Calculated properties

compound	space group	system	method	theoretical smallest direct gap [eV]	energy relative to the unstrained cell [meV/atom]	mean in-plane stress, positive in tension [GPa]
MgHgZn₂Te₄	No. 38	+1% equibiaxial strain in (010)	HSE	1.307	1.553	0.793